Computed values

Within mBEEF, orthorhombic MnFe3C4 (Pmm2) (cell parameters taken from MnFe3B4) (remark: doubtful: a control may not isolate what it is meant to, or may not be quite as described) is found to have a net magnetic moment μ of 0.48 Bohr magnetons per atom.
Within r2SCAN+SOC, trigonal RbRaF6 (P-3) is found to have a ΔE_f of -2.20 eV per atom.
Within r2SCAN, rhombohedral Na3Ag3Sb2 (R-3m) is found to have a median energy of optical excitations of 2.323 eV.
rhombohedral TaSn2S6 (R-3) was studied in HSE06+D3(BJ), where its calculated VBM–CBM gap equals 0.00 eV.
Within PET-MAD-S 1.6 (machine-learned potential), orthorhombic CaMgF4 (Cmcm) is found to have a ΔE_f of -3.96 eV per atom.
Within PBEsol, orthorhombic Ag9Li (Pmmm) (remark: doubtful: the k-mesh, or the interpolation on it, may be too coarse) is found to have a density of electronic states g(E) within roughly 0.2 eV on either side of the Fermi level of 0.270 states/eV per atom.
Zn3Hg3Se5Te (P3m1) was studied in PBEsol, where its calculated VBM–CBM gap equals 0.00 eV.
rhombohedral PtCo3Ga4 (R3) (cell parameters taken from PtPd3Ga4) was studied in r2SCAN, where its density of electronic states g(E) within roughly 0.2 eV on either side of the Fermi level equals 0.531 states/eV per atom, its spin polarization near E_F equals -66.33 % and its maximum site-projected spin moment equals 1.424 μ_B.
In experiments on unstrained Hf0.5Ti0.5O2 (Pbcn), the density is 7.21 g/cm³. tetragonal ordered Hf0.5Ti0.5O2 (P-42_1m) (ε_biax = +0.8% in the (001) plane) was studied in PBEsol, where its length of lattice vector a equals 4.741 Å, its unit cell dimension c equals 6.120 Å, its density ρ equals 7.010 g cm⁻³, its average nearest-neighbor distance ⟨d_NN⟩ equals 1.970 Å, its minimum first-shell coordination distance d_min of Ti equals 1.937 Å and its longest center-to-vertex distance in the Ti coordination polyhedron equals 2.025 Å.
cubic CaVO3 (Pm-3m) was studied in PBEsol, where its calculated VBM–CBM gap equals 0.00 eV.
monoclinic SnBi4S7 (Cm) was studied in HSE06, where its calculated VBM–CBM gap equals 1.09 eV.
Within PET-OMat-S (machine-learned potential), tetragonal ordered IrMoSi1.5Ge0.5 (P4mm) (remark: without LO-TO splitting) is found to have a highest Γ-point phonon frequency of 323 cm⁻¹.
FeHg2Al3Ga3 (P-62m) was studied in MACE-MPA-0 (machine-learned potential), where its ΔE_f equals -0.01 eV per atom.
Within rVV10, monoclinic C8H6N2S6 (P2_1/c) (under an applied pressure of 1 GPa) is found to have a hole conductivity effective mass (directional harmonic mean) of 0.875 mₑ.
Within r2SCAN, PtPdNi2 (R-3m) (spins ferromagnetic) is found to have a net magnetic moment μ of 0.47 Bohr magnetons per atom.
CuPt-type In0.5Ga0.5As was studied in PBEsol, where its V/N equals 25.5 Å³/atom.
Within PBEsol, Ga2Al2PAs3 (P3m1) (+1% uniaxial strain along [0001]) is found to have a V/N of 22.3 Å³/atom.
monoclinic V3GaO8 (Cm) (ferromagnetic) was studied in r2SCAN, where its length of lattice vector a equals 11.95 Å, its unit-cell parameter b equals 3.681 Å, its unit cell dimension c equals 6.420 Å, its density ρ equals 4.307 g cm⁻³, its average nearest-neighbor distance ⟨d_NN⟩ equals 1.791 Å and its lattice angle β of the conventional cell equals 106.9 °.
cubic Pb2SnTiO6 (Fm-3m) (ε_biax = +2.25% in the (001) plane) was studied in LDA, where its electron effective mass m* equals 0.27 mₑ.
Within r2SCAN+D3(BJ), monoclinic ordered VNbS2.5Se1.5 (Pm) (remark: doubtful: it includes the strain energy of another functional's geometry) is found to have a ΔE_f of -1.06 eV per atom.
triclinic ordered RbAlSe1.5S0.5 (P1) (under an applied pressure of 1 GPa) was studied in PBEsol+D3(BJ), where its calculated direct gap E_g,dir equals 2.892 eV.
CdZrO3 (Pnma) (at 5 GPa) was studied in PBEsol, where its calculated VBM–CBM gap equals 2.71 eV.
Within r2SCAN, cubic CuAg7 (Fm-3m) (ε_biax = -1% in the (100) plane) is found to have a density of electronic states g(E) within roughly 0.2 eV on either side of the Fermi level of 0.261 states/eV per atom, a strain energy of 2.006 meV atom⁻¹ and a direction-averaged in-plane stress σ_ip (positive for tension) of -1.895 GPa.
Within PET-OMat-S (machine-learned potential), BaCdIrZn6 (P3m1) (remark: without LO-TO splitting) is found to have a highest Γ-point phonon frequency of 176 cm⁻¹.